Simulation summary

Calculations on triisobutylaluminium adsorbed on a full inhibitor layer of (dimethylamino)trimethylsilane (bound by SiMe3(NMe2) → SiC5H14N* + ½ H2; 1.9 per nm²) on Ru (0001), bare (lateral cell area: 1.57 nm²) with transition-state theory on r²SCAN+rVV10 (remark: not checked against measurements; the inhibitors move aside, over an unknown barrier; with estimated vibrations) yield a log10 of the prefactor of molecular desorption in s⁻¹ (250 °C) of 19.5.

Calculations on tricarbonyl(trimethylenemethane)ruthenium adsorbed on a full inhibitor layer of hexafluoroacetylacetone (enol) (bound by Hhfac → C5HO2F6* + ½ H2; 2.7 per nm²), less one molecule per cell, on bare Cu(111) (1.48 nm² cell) with transition-state theory on r²SCAN+rVV10 (remark: not checked against measurements; the inhibitors move aside, over an unknown barrier; with estimated vibrations) yield a log10 of the prefactor of molecular desorption in s⁻¹ (250 °C) of 18.1, a log10 of the rate constant of molecular desorption in s⁻¹ (150 °C) of 2.8, a log10 of the rate constant of molecular desorption in s⁻¹ (250 °C) of 5.7 and a log10 of the rate constant of molecular desorption in s⁻¹ (350 °C) of 7.7.

With transition-state theory on r²SCAN+rVV10, we obtain for HfCl4 adsorbed on a full inhibitor layer of 1-hexyne (bound by BuCCH + OH* → C6H9* + H2O; 5.0 per nm²) on amorphous HfO2 with 6.7 OH per nm² (1.19 nm² cell) (remark: not checked against measurements; one patch of a glass that a learned potential made; with estimated vibrations) a log10 of the prefactor of molecular desorption in s⁻¹ (250 °C) of 16.5.

With transition-state theory on r²SCAN+rVV10, we obtain for H2 adsorbed on amorphous MoO3 with 4.1 OH per nm² (a model of molybdenum's native oxide), carrying the product of O-H* + MoO2(acac)2 → O-MoO2(acac)* + Hacac (lateral cell area: 1.46 nm²) (remark: not checked against measurements; one patch of a glass that a learned potential made; the precursor's own reaction is doubtful) a log10 of the prefactor of molecular desorption in s⁻¹ (250 °C) of 12.3, a log10 of the rate constant of molecular desorption in s⁻¹ (150 °C) of 12.3, a log10 of the rate constant of molecular desorption in s⁻¹ (250 °C) of 12.3, a log10 of the rate constant of molecular desorption in s⁻¹ (350 °C) of 12.3 and a log10 of the rate constant of molecular desorption in s⁻¹ (450 °C) of 12.3.